DFT results

1. orthorhombic calcium titanium oxide, holes: r2SCAN + SOC Seebeck coefficient at 900 K (doping 1e+18 per cm³) 911 μV/K, Seebeck coefficient at 900 K (doping 1e+19 per cm³) 713 μV/K, Seebeck coefficient at 900 K (doping 1e+20 per cm³) 515 μV/K, Seebeck coefficient at 900 K (doping 1e+21 per cm³) 318 μV/K
2. BaSr(SeO3)2 (R-3), electrons: HSE06 + SOC Seebeck coefficient at 900 K (doping 1e+18 per cm³) -801 μV/K, Seebeck coefficient at 900 K (doping 1e+19 per cm³) -602 μV/K, Seebeck coefficient at 900 K (doping 1e+20 per cm³) -404 μV/K, Seebeck coefficient at 900 K (doping 1e+21 per cm³) -203 μV/K
3. orthorhombic sodium fluoroborate, electrons: HSE06 + SOC Seebeck coefficient at 900 K (doping 1e+18 per cm³) -576 μV/K, Seebeck coefficient at 900 K (doping 1e+19 per cm³) -379 μV/K, Seebeck coefficient at 900 K (doping 1e+20 per cm³) -191 μV/K
4. MgCaLiSiN3 (#12), electrons: HSE06 + SOC Seebeck coefficient at 900 K (doping 1e+18 per cm³) -674 μV/K, Seebeck coefficient at 900 K (doping 1e+19 per cm³) -477 μV/K, Seebeck coefficient at 900 K (doping 1e+20 per cm³) -286 μV/K, Seebeck coefficient at 900 K (doping 1e+21 per cm³) -123 μV/K
5. K2P3 (Fmmm), electrons: r2SCAN + SOC (remark: The undoped crystal's own electrons and holes change the coefficient by 10 μV/K or more up to 10¹⁸ per cm³ at 900 K, and the second set's often at heavier doping and lower temperature too. Those values hang on the gap, and on giving electrons and holes the same relaxation time. r2SCAN usually makes a gap too narrow. HSE06 gives these bands a gap of 1.28 eV) Seebeck coefficient at 900 K (doping 1e+18 per cm³) -467 μV/K, Seebeck coefficient at 900 K (doping 1e+19 per cm³) -462 μV/K, Seebeck coefficient at 900 K (doping 1e+20 per cm³) -278 μV/K, Seebeck coefficient at 900 K (doping 1e+21 per cm³) -144 μV/K
6. sodium erbium sulfide (NaErS2) (#166), holes: r2SCAN + SOC Seebeck coefficient at 900 K (doping 1e+18 per cm³) 751 μV/K, Seebeck coefficient at 900 K (doping 1e+19 per cm³) 553 μV/K, Seebeck coefficient at 900 K (doping 1e+20 per cm³) 359 μV/K, Seebeck coefficient at 900 K (doping 1e+21 per cm³) 182 μV/K
7. lanthanum gallium nitride (La2GaN3) (#15), electrons: r2SCAN + SOC Seebeck coefficient at 900 K (doping 1e+18 per cm³) -729 μV/K, Seebeck coefficient at 900 K (doping 1e+19 per cm³) -531 μV/K, Seebeck coefficient at 900 K (doping 1e+20 per cm³) -335 μV/K, Seebeck coefficient at 900 K (doping 1e+21 per cm³) -152 μV/K
8. Hf2La2O5S2 (#139), holes: r2SCAN + SOC Seebeck coefficient at 900 K (doping 1e+18 per cm³) 708 μV/K, Seebeck coefficient at 900 K (doping 1e+19 per cm³) 511 μV/K, Seebeck coefficient at 900 K (doping 1e+20 per cm³) 319 μV/K, Seebeck coefficient at 900 K (doping 1e+21 per cm³) 163 μV/K
9. gold indium sulfide (AuInS2) (#194), holes: HSE06 + SOC Seebeck coefficient at 900 K (doping 1e+18 per cm³) 761 μV/K, Seebeck coefficient at 900 K (doping 1e+19 per cm³) 563 μV/K, Seebeck coefficient at 900 K (doping 1e+20 per cm³) 365 μV/K, Seebeck coefficient at 900 K (doping 1e+21 per cm³) 170 μV/K
10. strontium zirconium oxide (Sr2Zr3O8) (#12), electrons: HSE06 + SOC Seebeck coefficient at 900 K (doping 1e+18 per cm³) -702 μV/K, Seebeck coefficient at 900 K (doping 1e+19 per cm³) -504 μV/K, Seebeck coefficient at 900 K (doping 1e+20 per cm³) -310 μV/K, Seebeck coefficient at 900 K (doping 1e+21 per cm³) -143 μV/K
11. SiAs4Se8 (#216), holes: r2SCAN + SOC (remark: The undoped crystal's own electrons and holes change the coefficient by 10 μV/K or more up to 10¹⁸ per cm³ at 600 K and up to 10¹⁹ at 900 K, and the second set's often at heavier doping and lower temperature too. Those values, of which some even have their sign reversed, hang on the gap, and on giving electrons and holes the same relaxation time. r2SCAN usually makes a gap too narrow. HSE06 gives these bands a gap of 0.98 eV) Seebeck coefficient at 900 K (doping 1e+18 per cm³) -62 μV/K, Seebeck coefficient at 900 K (doping 1e+19 per cm³) 413 μV/K, Seebeck coefficient at 900 K (doping 1e+20 per cm³) 322 μV/K, Seebeck coefficient at 900 K (doping 1e+21 per cm³) 134 μV/K
12. PNF2 (#36), holes: r2SCAN + SOC Seebeck coefficient at 900 K (doping 1e+18 per cm³) 881 μV/K, Seebeck coefficient at 900 K (doping 1e+19 per cm³) 683 μV/K, Seebeck coefficient at 900 K (doping 1e+20 per cm³) 484 μV/K, Seebeck coefficient at 900 K (doping 1e+21 per cm³) 286 μV/K
13. calcium titanium oxide (Ca2Ti7O16) (#148), electrons: r2SCAN + SOC (remark: The electrons are so heavy that they may hop rather than move in bands, which the calculation assumes) Seebeck coefficient at 900 K (doping 1e+18 per cm³) -879 μV/K, Seebeck coefficient at 900 K (doping 1e+19 per cm³) -681 μV/K, Seebeck coefficient at 900 K (doping 1e+20 per cm³) -482 μV/K, Seebeck coefficient at 900 K (doping 1e+21 per cm³) -283 μV/K
14. Zr(H2PO4)(PO4)·2H2O (P21), holes: HSE06 + SOC (remark: The holes are so heavy that they may hop rather than move in bands, which the calculation assumes) Seebeck coefficient at 900 K (doping 1e+18 per cm³) 828 μV/K, Seebeck coefficient at 900 K (doping 1e+19 per cm³) 629 μV/K, Seebeck coefficient at 900 K (doping 1e+20 per cm³) 431 μV/K, Seebeck coefficient at 900 K (doping 1e+21 per cm³) 232 μV/K
15. molybdenum ditelluride (#187), electrons: HSE06 + SOC Seebeck coefficient at 900 K (doping 1e+18 per cm³) -701 μV/K, Seebeck coefficient at 900 K (doping 1e+19 per cm³) -546 μV/K, Seebeck coefficient at 900 K (doping 1e+20 per cm³) -350 μV/K, Seebeck coefficient at 900 K (doping 1e+21 per cm³) -166 μV/K
16. G-lanthanum disilicate, holes: r2SCAN + SOC (remark: The holes are so heavy that they may hop rather than move in bands, which the calculation assumes) Seebeck coefficient at 900 K (doping 1e+18 per cm³) 852 μV/K, Seebeck coefficient at 900 K (doping 1e+19 per cm³) 654 μV/K, Seebeck coefficient at 900 K (doping 1e+20 per cm³) 456 μV/K, Seebeck coefficient at 900 K (doping 1e+21 per cm³) 260 μV/K
17. Ca5Ge2N6 (#15), holes: r2SCAN + SOC Seebeck coefficient at 900 K (doping 1e+18 per cm³) 748 μV/K, Seebeck coefficient at 900 K (doping 1e+19 per cm³) 549 μV/K, Seebeck coefficient at 900 K (doping 1e+20 per cm³) 352 μV/K, Seebeck coefficient at 900 K (doping 1e+21 per cm³) 162 μV/K
18. α-stannous oxide, electrons: HSE06 + SOC Seebeck coefficient at 900 K (doping 1e+18 per cm³) -143 μV/K, Seebeck coefficient at 900 K (doping 1e+19 per cm³) -177 μV/K, Seebeck coefficient at 900 K (doping 1e+20 per cm³) -154 μV/K
19. Li2AuTl intermetallic (#216), electrons: r2SCAN + SOC (remark: The undoped crystal's own electrons and holes change the coefficient by 10 μV/K or more up to 10²¹ per cm³ at 300 K, up to 10²¹ at 600 K and up to 10²¹ at 900 K, and the second set's often at heavier doping and lower temperature too. Those values hang on the overlap, and on giving electrons and holes the same relaxation time. r2SCAN can close a real gap. HSE06 gives these bands no gap) Seebeck coefficient at 900 K (doping 1e+18 per cm³) -1 μV/K, Seebeck coefficient at 900 K (doping 1e+19 per cm³) -1 μV/K, Seebeck coefficient at 900 K (doping 1e+20 per cm³) -1 μV/K, Seebeck coefficient at 900 K (doping 1e+21 per cm³) -1 μV/K
20. Ti3GeO8 (#21), electrons: r2SCAN + SOC Seebeck coefficient at 900 K (doping 1e+18 per cm³) -701 μV/K, Seebeck coefficient at 900 K (doping 1e+19 per cm³) -503 μV/K, Seebeck coefficient at 900 K (doping 1e+20 per cm³) -305 μV/K, Seebeck coefficient at 900 K (doping 1e+21 per cm³) -119 μV/K
21. Ca3P3N7 (#13), holes: r2SCAN + SOC Seebeck coefficient at 900 K (doping 1e+18 per cm³) 758 μV/K, Seebeck coefficient at 900 K (doping 1e+19 per cm³) 559 μV/K, Seebeck coefficient at 900 K (doping 1e+20 per cm³) 361 μV/K, Seebeck coefficient at 900 K (doping 1e+21 per cm³) 164 μV/K
22. rock-salt zirconium monocarbide, holes: r2SCAN + SOC (remark: The undoped crystal's own electrons and holes change the coefficient by 10 μV/K or more up to 10²¹ per cm³ at 300 K, up to 10²¹ at 600 K and up to 10²¹ at 900 K, and the second set's often at heavier doping and lower temperature too. Those values, of which some even have their sign reversed, hang on the overlap, and on giving electrons and holes the same relaxation time. r2SCAN can close a real gap. HSE06 gives these bands no gap) Seebeck coefficient at 900 K (doping 1e+18 per cm³) -15 μV/K, Seebeck coefficient at 900 K (doping 1e+19 per cm³) -15 μV/K, Seebeck coefficient at 900 K (doping 1e+20 per cm³) -13 μV/K, Seebeck coefficient at 900 K (doping 1e+21 per cm³) 5 μV/K
23. magnesium hafnium fluoride (MgHfF6) (#148), holes: HSE06 + SOC (remark: The holes are so heavy that they may hop rather than move in bands, which the calculation assumes) Seebeck coefficient at 900 K (doping 1e+18 per cm³) 918 μV/K, Seebeck coefficient at 900 K (doping 1e+19 per cm³) 720 μV/K, Seebeck coefficient at 900 K (doping 1e+20 per cm³) 521 μV/K, Seebeck coefficient at 900 K (doping 1e+21 per cm³) 323 μV/K
24. half-Heusler SnCoV, electrons: r2SCAN + SOC (remark: The undoped crystal's own electrons and holes change the coefficient by 10 μV/K or more up to 10¹⁸ per cm³ at 600 K and up to 10¹⁹ at 900 K, and the second set's often at heavier doping and lower temperature too. Those values hang on the gap, and on giving electrons and holes the same relaxation time) Seebeck coefficient at 900 K (doping 1e+18 per cm³) -61 μV/K, Seebeck coefficient at 900 K (doping 1e+19 per cm³) -356 μV/K, Seebeck coefficient at 900 K (doping 1e+20 per cm³) -370 μV/K, Seebeck coefficient at 900 K (doping 1e+21 per cm³) -204 μV/K
25. CuLa2SbS5 (#46), holes: HSE06 + SOC Seebeck coefficient at 900 K (doping 1e+18 per cm³) 778 μV/K, Seebeck coefficient at 900 K (doping 1e+19 per cm³) 580 μV/K, Seebeck coefficient at 900 K (doping 1e+20 per cm³) 382 μV/K, Seebeck coefficient at 900 K (doping 1e+21 per cm³) 187 μV/K
26. kotoite-type cadmium orthoborate, electrons: HSE06 + SOC Seebeck coefficient at 900 K (doping 1e+18 per cm³) -514 μV/K, Seebeck coefficient at 900 K (doping 1e+19 per cm³) -318 μV/K, Seebeck coefficient at 900 K (doping 1e+20 per cm³) -140 μV/K
27. SnAg2SiS4 (#31), holes: r2SCAN + SOC Seebeck coefficient at 900 K (doping 1e+18 per cm³) 732 μV/K, Seebeck coefficient at 900 K (doping 1e+19 per cm³) 534 μV/K, Seebeck coefficient at 900 K (doping 1e+20 per cm³) 336 μV/K, Seebeck coefficient at 900 K (doping 1e+21 per cm³) 146 μV/K
28. rubidium sodium holmium fluoride (Rb2NaHoF6) (#87), electrons: HSE06 Seebeck coefficient at 900 K (doping 1e+18 per cm³) -547 μV/K, Seebeck coefficient at 900 K (doping 1e+19 per cm³) -350 μV/K, Seebeck coefficient at 900 K (doping 1e+20 per cm³) -166 μV/K
29. Ba4SeS3 (#65), electrons: r2SCAN + SOC Seebeck coefficient at 900 K (doping 1e+18 per cm³) -645 μV/K, Seebeck coefficient at 900 K (doping 1e+19 per cm³) -447 μV/K, Seebeck coefficient at 900 K (doping 1e+20 per cm³) -254 μV/K, Seebeck coefficient at 900 K (doping 1e+21 per cm³) -94 μV/K
30. CrB-type tantalum monoboride, electrons: HSE06 + SOC Seebeck coefficient at 900 K (doping 1e+18 per cm³) -33 μV/K, Seebeck coefficient at 900 K (doping 1e+19 per cm³) -33 μV/K, Seebeck coefficient at 900 K (doping 1e+20 per cm³) -33 μV/K, Seebeck coefficient at 900 K (doping 1e+21 per cm³) -32 μV/K
31. LiSr2Ge3 (Fmmm), electrons: r2SCAN + SOC (remark: The undoped crystal's own electrons and holes change the coefficient by 10 μV/K or more up to 10²¹ per cm³ at 300 K, up to 10²¹ at 600 K and up to 10²¹ at 900 K, and the second set's often at heavier doping and lower temperature too. Those values hang on the overlap, and on giving electrons and holes the same relaxation time. r2SCAN can close a real gap. HSE06 gives these bands no gap) Seebeck coefficient at 900 K (doping 1e+18 per cm³) -28 μV/K, Seebeck coefficient at 900 K (doping 1e+19 per cm³) -29 μV/K, Seebeck coefficient at 900 K (doping 1e+20 per cm³) -32 μV/K, Seebeck coefficient at 900 K (doping 1e+21 per cm³) -54 μV/K
32. zinc sulphide (#156), holes: HSE06 + SOC Seebeck coefficient at 900 K (doping 1e+20 per cm³) 333 μV/K